DFT results

AsGa₂P [P2₁/m] by GFN1-xTB (tight binding) → volume 24 Å³ per atom
AlBAs2 [Cmm2] by vdW-DF (remark: doubtful: it relaxed to a cell whose proportions differ from the given one's by over 8%) → volume 26 Å³ per atom
O₄TaV [Cmmm], same cell size and shape as TaNbO₄ by HSE → largest spin moment on one atom 1.896 μB
Mo [Im-3m], at 5 GPa by GGA-PBE → density of states within about 0.2 eV of the Fermi level 0.618 states/eV per atom, mean Fermi velocity 7.995 10⁵ m/s
CdGe₂O₇Sn [C2], -1% [100] uniaxial strain by r²SCAN → longest distance from O to its first shell of neighbours 1.766 Å, mean transverse strain 0.359 %
OSe₅Sr₂Zr₂ [Amm2], pressurized to 1.5 GPa by HSE06@PBE → calculated smallest direct gap 0.920 eV
Mo₂NbS₃Se₃ [P3m1], +0.75% equibiaxial strain in (0001) by TPSS → density of states within about 0.2 eV of the Fermi level 0.288 states/eV per atom
Ge₂SbScTe₅ [P3m1] by PBE+D2 → hole mass (harmonic mean over directions) 0.116 m_e
Ge₂HfO₈Zr [I-4] by SevenNet-0 (machine-learned potential) → bulk modulus 208 GPa
PbS₅Sn₄ [I4/mmm] by MACE-MPA-0 (machine-learned potential) → formation energy -0.4 eV per atom
Ge₂NiPt₅Si₂ [Cm], -2% equibiaxial strain in (001) by LDA (remark: doubtful) → energy relative to the unstrained cell 10.89 meV/atom
Nb2O5 [I4/mmm], at 1.5 GPa by LDA (remark: doubtful) → hole mass (harmonic mean over directions) 1.452 m_e